Computed values

formula  symmetry  method  largest atomic moment [μB]  magnetisation [T]  size of the spin polarisation at Fermi level [%]  lead of parallel spins over the best other order [meV per magnetic atom]
FePdP  P4/nmm  r2SCAN  2.10  0.00  0.00  -222